orthorhombic SnAu2BaSe4 [Pban] by DFT (r2SCAN) -> volume per atom 30.4 Å³/atom
Ce2Y2UO10 [R-3m] by DFT (r2SCAN) -> mass per unit volume 7.27 g/cc, energy above the lowest-energy combination of other phases 16 meV atom⁻¹, energy of cohesion 7.05 eV per atom
trigonal Hf2Sc2Bi2N3 [P-3m1] by DFT (r2SCAN) -> K0 65 GPa
tetragonal Co2MnTaSb2 [P-4m2] by DFT (r2SCAN) -> magnetic moment per atom 0.67 μB per atom
tetragonal Pd25V5Te8 [I4/m] by DFT (PBEsol) -> E_form -0.25 eV per atom
LiSr3AlSb2Se2 [P21/c] by DD-r2SCANH with spin-orbit coupling -> theoretical band gap 1.70 eV
Ra2P [I4/mmm] by r2SCAN+D4 -> G-modulus 13 GPa, Young modulus 33 GPa
Mg3SeS2 [Cmcm] by derived from a search for surface states (r2SCAN+rVV10) (remark: may differ on a face or cut of like energy) -> bulk bandgap retention at the surface with a semilocal functional 85 %
trigonal Be16Mg7N15 [P-31m], neutral nitrogen vacancy, nitrogen-rich environment by DFT (r2SCAN) -> formation energy 5.13 eV
cubic CuBaSi [P213], (110) face by r2SCAN+rVV10 -> surface energy γ 0.88 J/m²
Hf2TiN [P63/mmc] by DFT (r2SCAN) (remark: the magnetic order is undecided) -> magnetic moment per atom 0.00 μB per atom
tetragonal ScCsS2 [I-42d] by DFT (r2SCAN) -> K0 23 GPa
orthorhombic AlHg2CuTe4 [Pmn21], (110) face by r2SCAN+rVV10 -> E_vac − E_VBM 5.09 eV
orthorhombic LiGe2N3 [Cmc21] by DFT (r2SCAN) -> magnetic moment per atom 0.00 μB per atom
monoclinic GaMg2NaTe4 [Pc], (100) face by r2SCAN+rVV10 (remark: may be polar) -> surface energy γ 0.44 J/m²
orthorhombic TaZn2N3 [Cmc21] by an optimally tuned hybrid (PBE-based, with a spin-orbit correction) -> theoretical Eg^dir − Eg (optimally tuned hybrid) 0.07 eV
triclinic Sn23Ga2Sr7O32 [P1] by hybrid DFT (HSE06) -> E_form -1.59 eV per atom
monoclinic SnNi2Te3 [P21] by DFT (r2SCAN) -> magnetic moment per atom 0.00 μB per atom
monoclinic Ag7C32AsN24 [Cm], spin polarisation off by r2SCAN+D4 -> volume per atom 15.2 Å³/atom
Lu5Cu4Zr10N20 [Cm] by DFT (r2SCAN) -> E_form -1.52 eV per atom
rhombohedral Pt2Ta8C7 [R-3m], (0001) face by DFT (r2SCAN) -> workfunction 4.41 eV
orthorhombic WTaBC [Cmcm] by DFT (PBEsol) -> volume per atom 10.6 Å³/atom
trigonal Zr7NiTe14 [P-3], (0001) face by PET-MAD -> non-dissociative H2O adsorption energy for structures optimised and evaluated with a machine-learning interatomic potential -0.56 eV
hexagonal V17TmB36 [P6/mmm] by DFT (r2SCAN) (remark: 4f moments left out) -> magnetic moment per atom 0.00 μB per atom